First-principles data

With PBE0-D3(BJ)//ωB97X-D3(BJ), we obtain for the gas-phase dissociative ionization e⁻ + Te(SiMe3)F → Te(SiMe3)⁺ + F + 2 e⁻ (remark: not checked against measurements) a thermodynamic threshold (T = 0 K) of 11.20 eV.

Calculations on gaseous SiMe3(NiPr2) (name: (diisopropylamino)trimethylsilane) with binary-encounter-Bethe (BEB) theory on Hartree-Fock orbitals with an ωB97M-V threshold (remark: not checked against measurements) yield a total cross section for ionization by electron impact at 8 eV of 0.0632 Å², a total cross section for ionization by electron impact at 10 eV of 0.467 Å², a total cross section for ionization by electron impact at 12 eV of 0.931 Å², a total cross section for ionization by electron impact at 15 eV of 3.02 Å², a total cross section for ionization by electron impact at 20 eV of 9.70 Å² and a total cross section for ionization by electron impact at 30 eV of 19.6 Å².

Calculations on O at an interstitial site in amorphous In-Ga-Zn oxide (In:Ga:Zn = 4:1:1 at. ratio) (charge -1, with O bonded to In at 2.14 Å, In at 2.17 Å, In at 2.18 Å, In at 2.62 Å) with r2SCAN (remark: a learned potential made the glass) yield a Bader charge q$_{Bader}$ of that O of -1.03 e.

Calculations on Zr$_7$As$_4$ (space group C2/m, #12) (relaxed using the r2SCAN functional, b the shortest axis and a the longest) with LAK + Boltzmann transport with a constant mean free path (remark: not checked against measurements) yield a transverse orbital magnetoresistance Δρ/ρ at Bλ = 100 T nm (averaged over three axes) of 4.2 %, a transverse orbital magnetoresistance Δρ/ρ at Bλ = 1000 T nm (averaged over three axes) of 91 %, a relative resistivity change from orbital motion in a longitudinal magnetic field, averaged over three axes at Bℓ = 100 T nm of 2.4 % and a relative resistivity change from orbital motion in a longitudinal magnetic field, averaged over three axes at Bℓ = 1000 T nm of 42 %.

Calculations on Cl$_\text{i}$ in Pd (space group Fm$\bar{3}$m, #225) (ground-state site, Cl–Pd coordination number 6, chlorine uptake from HCl with H$_2$ evolution) with PBEsol on rescaled r2SCAN geometries (remark: not checked against measurements; run without spin, though r2SCAN would give the crystal moments) yield a solution energy without ZPE correction of 4.26 eV and a solution energy including r2SCAN zero-point energy of 4.27 eV.

Calculations on PdCa$_3$ (space group Pnma, #62) (r²SCAN geometry, c < a < b setting) with r2SCAN with spin–orbit coupling + Boltzmann transport with a constant relaxation time (remark: the same calculation in r2SCAN missed its lab check on Hall coefficients for a constant mean free path; the mean Hall coefficient's sign depends on the scattering that is assumed) yield an ordinary R$_H$ at 295 K (H ∥ a, low-field limit, negative if electron-like) of -3.11 ×10⁻¹⁰ m³/C, an ordinary Hall coefficient R$_0$ at 295 K in a weak field parallel to b (negative for electron-like carriers) of -2.56 ×10⁻¹⁰ m³/C, an ordinary weak-field Hall coefficient at 295 K with the field along the c axis (negative for electron-like carriers) of 3.84 ×10⁻¹⁰ m³/C and a low-field ordinary Hall constant at 295 K, averaged over field directions (positive if hole-like) of -0.609 ×10⁻¹⁰ m³/C.

With r2SCAN+rVV10, we obtain for a free-standing (001) slab of polar orthorhombic (Pca21) HfO$_2$ with 6 cation layers (polar axis [001], 1×2 slab with 2 OH⁻ added to the positively poled face and 2 H⁺ to the negatively poled face, 1 Hf replaced by Ca and 1 O removed per 52 Å² cell, Ca in the outermost cation layer of the positively poled face) (remark: not checked against measurements; sensitive to the arrangement of H; the k-mesh can miss a band edge) an IP of the P+ surface of 7.17 eV, an ionisation energy I of the surface with negative bound charge of 5.27 eV, an electron affinity of the positive polar surface of 3.54 eV, an E$_{ea}$ (negatively polarised face) of 1.65 eV and a calculated band gap E$_g$ (counting any surface states) of 3.63 eV.

Calculations on gaseous Ag(Me-amd) (name: (N,N'-dimethylacetamidinato)silver) with r2SCAN-D4//ωB97X-D3(BJ) (remark: not checked against measurements) yield a first vertical ionization energy of 6.70 eV, an adiabatic ionisation potential (AIP) of 6.54 eV, a vertical electron affinity (VEA) of 0.71 eV, an adiabatic EA (anion rearranges during geometry optimization) of 1.09 eV and a vertical detachment energy (VDE) of the structurally rearranged anion of 1.72 eV.

With ωB97M-V//r2SCAN+rVV10, we obtain for Ta(NMe2)5 adsorbed on amorphous InGaZnO4 with 6.9 OH per nm² (coverage 0.86 per nm², reacted: TaC10H31N5 (with H from the surface, on Ga and O)) (remark: not checked against measurements; one small patch, and a learned potential made the glass; the surface is metastable, as it has a lower form; other products may be lower) a ΔE$_{ads}$, reactive, from the gas phase (exothermic < 0) of -2.10 eV.

Calculations on CH2CHOH adsorbed on Mo(110) with RPBE//rev-vdW-DF2 (remark: the same calculation in rev-vdW-DF2 missed its lab check) yield an energy of adsorption (negative = exothermic) of -0.81 eV and an energy of formation from CH$_4$(g), H$_2$O(g) and H$_2$(g) of 2.35 eV.

With ωB97M-V//ωB97X-D3(BJ), we obtain for loss of a neutral Br atom from gaseous AuBr⁻ to give Au⁻ (remark: not checked against measurements; unsure, as CCSD(T) disagrees; includes a large, rough spin-orbit shift) a ΔE$_{diss}$(0 K) of 2.70 eV.

Calculations on the reaction Pt(CH2CHCH2)2(g) + 1/3 Si3H8(g) → PtSi(s) + 2 CH3CHCH2(g) + 1/3 H2(g) with rev-vdW-DF2 (remark: this method missed its lab check, putting depositions too far uphill) yield a ΔE$_{el}$ for the reaction of -3.49 eV, a ΔG at 200 °C with each gas at 1 bar of -4.11 eV, a ΔG at 300 °C with each gas at 1 bar of -4.27 eV and a ΔG at 400 °C with each gas at 1 bar of -4.41 eV.

With HSE06 ΔSCF on r2SCAN geometries, we obtain for an In atom (neighbours O at 2.07, 2.12, 2.15, 2.23 and 2.28 Å; nearest metal In at 3.28 Å; 3.01 Å from the defect) at an O vacancy (charge +2; the missing O was bonded to 3 In and 1 Zn; nearest metals Zn at 1.9 Å, In at 1.9 Å, In at 2.6 Å, In at 2.9 Å and In at 3.0 Å) in amorphous In-Ga-Zn oxide (In:Ga:Zn = 3:1:2) (remark: not checked against measurements; a learned potential made the glass; without the cell's charged background, about 0.2 eV higher per unit of positive charge) a ΔBE(In 3d) relative to the In mean in the defect-free film of 0.51 eV.

With r2SCAN+rVV10, we obtain for a free-standing (111) film of 3 cation layers cut from non-polar orthorhombic (Pbcn) ZrO2 (indexed on a 5.0 × 5.6 × 5.2 Å cell, bare) (remark: not checked against measurements) a bulk energy of the parent phase with respect to monoclinic P21/c bulk of 142.5 meV per cation.

With RPBE//rev-vdW-DF2, we obtain for the reaction SiHCl* → SiH* + Cl* on Si-terminated TaSi2(10-12) an activation energy from the adsorbed reactant of 0.74 eV.

Calculations on the band of the Si-P stretch of PH2 bonded to Si (mixed with the motion of the slab's own bonds; one mode per cell) at the reacting site after the step PH3(g) → PH2* + H* (at two bonded surface atoms (bare Si and bare Si)) on Si(110) surface with all other sites capped by H (cell area 1.3 nm²) with PBEsol (remark: the product may have lower forms) yield a harmonic frequency of 451 cm⁻¹.